Simulation summary

According to LDA, iron at the platinum position in V₇Pt (space group Im3̄m, cubic) (1 in 4) (remark: doubtful: the average over energy may be far from the value at the Fermi level itself, and can even change the other way) has a density of electronic states g(E) within roughly 0.4 eV on either side of the Fermi level of 1.190 states/eV per atom.
According to optB88-vdW, LaIr₂Ge₂ (space group P4/nmm, tetragonal) has a density of electronic states g(E) within roughly 0.4 eV on either side of the Fermi level of 0.530 states/eV per atom.
At the HSE06 level, Ba4SrIn6 (space group P-6m2) shows a density of electronic states g(E) within roughly 0.4 eV on either side of the Fermi level of 0.591 states/eV per atom.
At the HSE06 level, chlorine at the nitrogen position in CaRhN (space group P4/mmm, tetragonal) (1 in 8) shows a density of electronic states g(E) within roughly 0.4 eV on either side of the Fermi level of 0.280 states/eV per atom.
At the HISS level, Rh3Al (space group P4/mbm) shows a density of electronic states g(E) within roughly 0.4 eV on either side of the Fermi level of 0.471 states/eV per atom.
According to HISS, a neutral magnesium monovacancy (5-fold site) in CaMg₄Rh (space group Pmma, orthorhombic) (24-atom cell) has a density of electronic states g(E) within roughly 0.4 eV on either side of the Fermi level of 0.415 states/eV per atom.
According to vdW-DF, a neutral lithium monovacancy (next to 4 Ga and 4 Li) in Li₂RhGa (space group F4̄3m, cubic) (32-atom cell) has a density of electronic states g(E) within roughly 0.4 eV on either side of the Fermi level of 0.330 states/eV per atom.
According to PBEsol, gallium at the aluminum position in MgY₂Al (space group P4/mmm, tetragonal) (1 in 8) has a density of electronic states g(E) within roughly 0.4 eV on either side of the Fermi level of 0.734 states/eV per atom.
According to HSE06, a neutral tantalum monovacancy in MgTaPd₆ (space group P4/mmm, tetragonal) (32-atom cell) has a density of electronic states g(E) within roughly 0.4 eV on either side of the Fermi level of 0.565 states/eV per atom.
At the rev-vdW-DF2 level, platinum at the gold position in Au₂CuSn₃ (space group Cmcm, orthorhombic) (25% Pt) shows a density of electronic states g(E) within roughly 0.4 eV on either side of the Fermi level of 0.386 states/eV per atom.
According to PBEsol, bismuth at the antimony position (next to 2 Sb and 4 Sn) in SnSb₃ (space group Pmm2, orthorhombic) (1 in 24) has a density of electronic states g(E) within roughly 0.4 eV on either side of the Fermi level of 0.482 states/eV per atom.
At the HSE06 level, Heusler MnCo₂Ge shows a density of electronic states g(E) within roughly 0.4 eV on either side of the Fermi level of 0.480 states/eV per atom, a spin polarization P close to the Fermi level of -30.82 % and a largest atomic spin magnetic moment of 3.660 Bohr magnetons. As measured, it has an ordered moment of 3.6 μB (L21, for Mn).
At the r2SCAN level, Au substituting for Ag (site 3 of 3) in AgAl (space group P3m1) (16.7% Au) shows a density of electronic states g(E) within roughly 0.4 eV on either side of the Fermi level of 0.312 states/eV per atom.
At the MS1 level, AgSn5 (space group Fmmm) shows a density of electronic states g(E) within roughly 0.4 eV on either side of the Fermi level of 0.428 states/eV per atom.
At the HSE06 level, neutral antisite ruthenium on the zirconium sublattice in ZrNbRu₂ (space group P4/mmm, tetragonal) (32-atom cell) shows a density of electronic states g(E) within roughly 0.4 eV on either side of the Fermi level of 0.343 states/eV per atom.
At the HSE06+D3(BJ) level, a neutral tungsten monovacancy (next to 2 S and 4 Se) in TaW₃S₅Se₃ (space group Pm, monoclinic) (24-atom cell) (remark: doubtful: the average over energy may be far from the value at the Fermi level itself, and can even change the other way) shows a density of electronic states g(E) within roughly 0.4 eV on either side of the Fermi level of 0.036 states/eV per atom.
At the r²SCAN+SOC level, arsenic at the germanium position in HfGe (space group Fm3̄m, cubic) (1 in 16) shows a density of electronic states g(E) within roughly 0.4 eV on either side of the Fermi level of 0.231 states/eV per atom.
At the r2SCAN level, CuMoO₄-III (space group P1̄, triclinic) (remark: not the ground state) shows a density of electronic states g(E) within roughly 0.4 eV on either side of the Fermi level of 0.040 states/eV per atom, a spin polarization P close to the Fermi level of -2.20 % and a largest atomic spin magnetic moment of 0.670 Bohr magnetons.
At the LDA level, a neutral copper monovacancy (site 3 of 7) in Cu₁₄ZnGe (space group Amm2, orthorhombic) (48-atom cell) shows a density of electronic states g(E) within roughly 0.4 eV on either side of the Fermi level of 0.298 states/eV per atom.
At the AM05 level, Pt substituting for Ni (next to 4 Fe, 4 Mn and 4 Ni) in Mn2Fe2Ni3 (space group I4mm) (16.7% Pt) (remark: doubtful) shows a density of electronic states g(E) within roughly 0.4 eV on either side of the Fermi level of 1.233 states/eV per atom, a spin polarization P close to the Fermi level of 8.96 %, a net μ_spin per cell of 10.05 Bohr magnetons and a largest atomic spin magnetic moment of 2.495 Bohr magnetons.
According to LDA, Na₂MoCl₅F (space group Cm, monoclinic) has a density of electronic states g(E) within roughly 0.4 eV on either side of the Fermi level of 0.407 states/eV per atom, a spin polarization P close to the Fermi level of 96.73 % and a largest atomic spin magnetic moment of 1.561 Bohr magnetons.
According to optB88-vdW, TaPdCu₄ (space group F4̄3m, cubic) has a density of electronic states g(E) within roughly 0.4 eV on either side of the Fermi level of 0.453 states/eV per atom.
At the HSE06 level, a neutral niobium monovacancy (site 4 of 5) in Nb₁₀Mo (space group C2/m, monoclinic) (33-atom cell) shows a density of electronic states g(E) within roughly 0.4 eV on either side of the Fermi level of 1.060 states/eV per atom.
At the r2SCAN level, a neutral manganese monovacancy (site 1 of 2) in Mn₄GeS₈ (space group R3̄m, rhombohedral) (26-atom cell) shows a density of electronic states g(E) within roughly 0.4 eV on either side of the Fermi level of 0.268 states/eV per atom, a spin polarization P close to the Fermi level of 56.49 %, a net μ_spin per cell of 21.25 Bohr magnetons and a largest atomic spin magnetic moment of 4.040 Bohr magnetons.